Task: estimate the r2SCAN-L result for a neutral Ru antisite on the Ir site (Ru_Ir) in rhombohedral Ir3O8Ru in R-3 (24-atom cell, from the pure elements) (remark: doubtful: it includes the strain energy of another functional's geometry).
Answer: E_f -1.0 eV

Q: What does r2SCAN+SOC give for a neutral Al antisite on the Hf site (Al_Hf) in rhombohedral Al3GaHf2 in R-3m (24-atom cell, from the pure elements)?
A: The E_f is 2.0 eV.

Task: estimate the rVV10 result for a neutral Hf antisite on the vanadium site (Hf_V) in rhombohedral Hf2N5Ti2V in R-3m (40-atom cell, from the pure elements) (remark: doubtful: it includes the strain energy of another functional's geometry).
Answer: E_f -1.3 eV

Task: estimate the r²SCAN result for the neutral Si vacancy (V_Si) in tetragonal Si2Ta3 in P4/mbm (30-atom cell, Si-rich).
Answer: E_f 1.8 eV

Q: What does HSE give for the neutral Pd vacancy (V_Pd) (next to 2 Al, 6 Au and 5 Pd) in orthorhombic AlAu5Pd6 in Immm (24-atom cell, from the pure elements) (remark: doubtful: it includes the strain energy of another functional's geometry)?
A: The E_f is 1.4 eV.

Task: estimate the HSE result for the neutral Ti vacancy (Vac_Ti) in rhombohedral Ti2V11 in R-3m (52-atom cell, V-rich) (remark: doubtful: it includes the strain energy of another functional's geometry).
Answer: E_f 4.0 eV

Q: What does HSE give for a neutral Sc antisite on the Al site (Sc_Al) in orthorhombic AlGaN3Sc in Cmc2_1 (24-atom cell, from the pure elements) (remark: doubtful: it includes the strain energy of another functional's geometry)?
A: The E_f is -0.2 eV.

Task: estimate the r²SCAN result for a neutral Rb vacancy in CsRb2Ag3As2 in R-3m (32-atom cell, from the pure elements).
Answer: E_f 2.1 eV

Q: What does LDA give for a neutral Ti antisite on the Pt site (Ti_Pt) in trigonal Pt2S2Se4Ti in P-3m1 (36-atom cell, from the pure elements) (remark: doubtful: it includes the strain energy of another functional's geometry)?
A: The E_f is -1.5 eV.

Task: estimate the TM result for a neutral Bi antisite on the Au site (Bi_Au) in rhombohedral AuBi6Pd in R-3 (32-atom cell, from the pure elements) (remark: doubtful: it includes the strain energy of another functional's geometry).
Answer: E_f 0.3 eV

Task: estimate the MACE-MPA-0 (machine-learned potential) result for a neutral Ti antisite on the W site (Ti_W) in trigonal N3NbTiW in P3m1 (24-atom cell, from the pure elements).
Answer: E_f -2.6 eV

Q: What does SevenNet-l3i5 (machine-learned potential) give for the neutral Co vacancy (V_Co) in tetragonal CoFeNiPt in I-4m2 (32-atom cell, from the pure elements)?
A: The E_f is 0.6 eV.

Task: estimate the LDA result for the neutral Fe vacancy (V_Fe) in huntite-type B4Fe3LaO12 (40-atom cell, from the pure elements) (remark: not the ground state; doubtful: it includes the strain energy of another functional's geometry).
Answer: E_f 5.8 eV

Task: estimate the TM result for the neutral Ti vacancy (V_Ti) (site 3 of 3) in rhombohedral C4TaTi7 in R3m (24-atom cell, from the pure elements) (remark: doubtful: it includes the strain energy of another functional's geometry).
Answer: E_f 5.0 eV

Q: What does HSE give for a neutral Sn antisite on the Zn site (Sn_Zn) in monoclinic BaSb2SnZn in Cc (30-atom cell, from the pure elements) (remark: doubtful: it includes the strain energy of another functional's geometry)?
A: The E_f is 1.1 eV.

Q: What does HSE give for the neutral Ca vacancy (V_Ca) (5-fold site) in tetragonal Ca5Ge3 in I4/mcm (32-atom cell, Ge-rich) (remark: doubtful: it includes the strain energy of another functional's geometry)?
A: The E_f is 1.5 eV.